Computed values

compound; case; functional; remark; result
non-crystalline SiOCN with 11 atom % H (represented by Si₄₀O₄₀N₁₈C₁₀H₁₄); one triplet O2 molecule, at one cell's bottleneck, in a ring of 8 Si, 1 C, 2 N and 5 O atoms, centred 2.12 Å from the nearest atom of the undisturbed glass, closest contact O to H 2.27 Å; r2SCAN+rVV10; "not checked against measurements; the glass is a bond-switching model; the search can miss sites where the gas takes an electron or reacts"; "barrier to permeation (highest point of the easiest path through the glass, relative to the free gas) 0.10 eV; barrier to diffusion (highest point of the easiest path through the glass, relative to the lowest site) 0.41 eV; zero-point correction to the barrier to permeation 0.04 eV"
SiCl2I adsorbed on Si-terminated Mo3Si(110); -; rev-vdW-DF2; -; "net Bader charge on the adsorbate -0.43 e; work function change on adsorption (one adsorbate per 1.35 nm²) 0.23 eV; highest harmonic wavenumber of the adsorbate 506 cm-1"
amorphous oxide of Ga and Zn in the atomic ratio 1:2; "Ga atom (neighbours O at 1.83, 1.90 and 1.93 Å; nearest metal Ga at 2.73 Å; 1.97 Å from the defect) with the most spin in its sphere at an O vacancy (charge +1; the missing O was bonded to 1 Ga and 3 Zn; nearest metals Ga at 2.0 Å, Zn at 2.2 Å, Zn at 2.3 Å, Zn at 2.7 Å and Zn at 3.3 Å)"; HSE06 on r2SCAN geometries; "a learned potential made the glass; this form is never the stable one in HSE06"; "net s spin on the atom (in its PAW sphere) 0.121 electrons; net p spin on the atom (in its PAW sphere) 0.105 electrons; net d spin on the atom (in its PAW sphere) 0.009 electrons"
gaseous WO2; -; r2SCAN-D4//ωB97X-D3(BJ); spin-contaminated; energy of the triplet relative to the singlet 6.9 kJ/mol